r2SCAN+rVV10 gives the (0001) surface of SiTe (P-3m1) a surface energy of 0.15 J/m². the study of a defect (r2SCAN, against HSE06's band edges) predicts that a Pb_Ca center in CaZnOS (calcium zinc oxysulfide) (P63mc) has a ΔE_f of the defect at midgap under optimal growth conditions for its formation of 0.42 eV. r2SCAN meta-GGA gives a Se_i center in Sc3ZrN3 (I-43m) (remark: with one N atom pushed out of its site, with the framework broken) a binding energy for single-Se insertion of 1.09 eV. r2SCAN meta-GGA predicts that the (112) surface of Pd6InBi (P4/mmm) has an E_ads(C) from r2SCAN of 2.803 eV, an energy of adsorption of CH3 (r²SCAN meta-GGA) of 0.86 eV and a difference in adsorption energy (C minus CH3) at the r2SCAN level of 1.94 eV. r2SCAN meta-GGA predicts that the (210) surface of ZrCuSi (Pnma) (remark: on (210)) has a r2SCAN activation energy for H2 dissociation from the gas phase of 0 eV. r2SCAN+rVV10 predicts that the (331) surface of AgAu7 (Fm-3m) has a surface energy of 1.38 J/m². r2SCAN meta-GGA predicts that TiTaRu2 (Fm-3m) has a shear elastic modulus of 94 GPa and an elastic modulus (E) of 250 GPa. r2SCAN meta-GGA gives Ti4TaGe3 (I4/mcm) a calculated E_gap of 0.00 eV. r2SCAN meta-GGA predicts that a He_i center in Zr6O (P-31m) has a binding energy for single-He insertion of -2.50 eV, a ΔV_rel(He_i) of 6.7 Å³ and a change in total magnetic moment of the cell on adding one He atom of 0.00 Bohr magnetons. r2SCAN meta-GGA gives the (112) surface of MgHf2Ni9 (P4/mmm) a surface energy of 2.33 J/m². r2SCAN+rVV10 predicts that the (10-14) surface of NaYbS2 (R-3m) has a surface energy of 0.62 J/m². r2SCAN+rVV10 predicts that stannite-type Cu2ZnGeTe4 has a crystal density of 6.01 g cm⁻³, a ΔE vs. competing phases of 14 meV/atom and a cohesive energy per atom of 3.21 eV per atom. Experimentally, it has a density of 6.067 g/cm³ (stannite, 300 K, X-ray).